DFT results

With DFT (PBEsol), we obtain for half-Heusler PtLuSb(110) surface [F-43m] (11.4 Å slab) a surface formation energy of 1.36 J m⁻². Calculations on triclinic niobium(IV) oxide(010) surface [P-1] (8.6 Å slab) with vdW-DF2 (remark: doubtful: it includes the strain energy of another functional's geometry) yield a surface formation energy of 1.03 J m⁻². With hybrid DFT (HSE06), we obtain for orthorhombic AlGa4La(110) surface [Cmcm] (8.6 Å slab) (remark: doubtful: it includes the strain energy of another functional's geometry) a surface formation energy of 0.61 J m⁻². Calculations on the (010) surface of Cs2PbZn2S4 [C2/m] (8.1 Å film) with DFT (r2SCAN) yield a surface formation energy of 0.32 J m⁻². Calculations on the (0001) surface of trigonal Na3InCl6 [P-31c] (6.2 Å film) with DFT (LDA) (remark: doubtful: it includes the strain energy of another functional's geometry) yield a surface formation energy of 0.23 J m⁻². With vdW-DF-cx, we obtain for hexagonal In3CuIr2Mg3(10-10) surface [P-62m] (19.8 Å slab) (remark: doubtful: it includes the strain energy of another functional's geometry) a surface formation energy of 1.57 J m⁻². Calculations on Cu3Au-type Pt3Zr(111) surface (4.6 Å slab) with DFT (PBEsol) yield a surface formation energy of 2.01 J m⁻². With DFT (r2SCAN), we obtain for tetragonal Al4Cr2Zr(101) surface [I4/mmm] (11.8 Å slab) a surface formation energy of 1.80 J m⁻². With MACE-MPA-0 (machine-learned potential), we obtain for monoclinic AuLaS2(010) surface [C2/m] (4.6 Å slab) a surface formation energy of 0.41 J m⁻². With PET-OMAD-S (machine-learned potential), we obtain for the (110) surface of Hf4TiZn5 [P4/mmm] (6.8 Å film) a surface formation energy of 1.93 J m⁻². Calculations on the (100) surface of Ag2Cu5 [I4/mmm] (5.5 Å film) with DFT (PBEsol) yield a surface formation energy of 1.55 J m⁻². Calculations on tetragonal Sn4Ir(100) surface [P4/nbm] (9.5 Å slab) with DFT (LDA) (remark: doubtful: it includes the strain energy of another functional's geometry) yield a surface formation energy of 1.19 J m⁻². With BLYP, we obtain for orthorhombic AlCr5(100) surface [Cmmm] (8.2 Å slab) (remark: doubtful: it includes the strain energy of another functional's geometry) a surface formation energy of 2.06 J m⁻². Calculations on rhombohedral AlGa2BAs4(11-20) surface [R3m] (3.9 Å slab) with DFT (r2SCAN) yield a surface formation energy of 0.49 J m⁻². With HSE12, we obtain for the (100) surface of TaPt5 [Cmmm] (9.8 Å film) (remark: doubtful: it includes the strain energy of another functional's geometry) a surface formation energy of 2.43 J m⁻². Calculations on tetragonal IrTaHf2(110) surface [P4/mmm] (6.9 Å slab) with DFT (PBEsol) yield a surface formation energy of 2.27 J m⁻². Calculations on trigonal VMnKF6(11-20) surface [P312] (10.9 Å slab) with r²SCAN+rVV10 (remark: doubtful: it includes the strain energy of another functional's geometry) yield a surface formation energy of 0.51 J m⁻². With DFT (PBEsol), we obtain for cubic Zn2Ta3N(001) surface [P4132] (5.2 Å slab) a surface formation energy of 2.93 J m⁻². Calculations on tetragonal AgRbC2(110) surface [P4/mmm] (18.9 Å slab) with BLYP (remark: doubtful: it includes the strain energy of another functional's geometry) yield a surface formation energy of 0.09 J m⁻². Calculations on cubic red copper oxide(311) surface [Pn-3m] (5.1 Å slab) with r²SCAN+D4 (remark: doubtful: it includes the strain energy of another functional's geometry) yield a surface formation energy of 0.95 J m⁻². With DFT (PBEsol), we obtain for orthorhombic CuSbSe(010) surface [Pnma] (10.2 Å slab) a surface formation energy of 0.44 J m⁻². With hybrid DFT (HSE06), we obtain for tetragonal NiRuLaAs2(100) surface [P4/nmm] (4.2 Å slab) (remark: doubtful: it includes the strain energy of another functional's geometry) a surface formation energy of 1.30 J m⁻². Calculations on the (10-11) surface of IrPt2Sn4 [R-3m] (10.9 Å film) with HSEsol (remark: doubtful: it includes the strain energy of another functional's geometry) yield a surface formation energy of 1.08 J m⁻². With hybrid DFT (HSE06), we obtain for monoclinic TiTl2Cl2Br4(110) surface [C2/m] (11.5 Å slab) a surface formation energy of 0.03 J m⁻². Calculations on orthorhombic ordered Sn0.5Ge0.5O2(001) surface [Pmmm] (9.8 Å slab) with DFT (r2SCAN) yield a surface formation energy of 1.25 J m⁻². Calculations on tetragonal W4Ta5(110) surface [I4/mmm] (13.7 Å slab) with hybrid DFT (HSE06) (remark: doubtful: it includes the strain energy of another functional's geometry) yield a surface formation energy of 3.01 J m⁻². Calculations on tetragonal CuScOS(100) surface [P4/nmm] (14.4 Å slab) with DFT (LDA) (remark: doubtful: it includes the strain energy of another functional's geometry) yield a surface formation energy of 0.87 J m⁻². Calculations on monoclinic ordered Cd0.2Hg0.8S(010) surface [Cm] (8.3 Å slab) with Stillinger-Weber (force field) yield a surface formation energy of 0.71 J m⁻². Calculations on the (110) surface of NbMnFeAl [F-43m] (8.3 Å film) with DFT (LDA) (remark: doubtful: it includes the strain energy of another functional's geometry) yield a surface formation energy of 2.75 J m⁻². With TM, we obtain for monoclinic Ga4AgCa(110) surface [C2/m] (15.3 Å slab) (remark: doubtful: it includes the strain energy of another functional's geometry) a surface formation energy of 0.88 J m⁻². Calculations on hexagonal SnCdEu(10-10) surface [P63mc] (8.5 Å slab) with DFT (PBEsol) yield a surface formation energy of 1.11 J m⁻². Calculations on the (101) surface of NiCuIn4 [P4/mmm] (10.7 Å film) with DFT (r2SCAN) yield a surface formation energy of 0.93 J m⁻².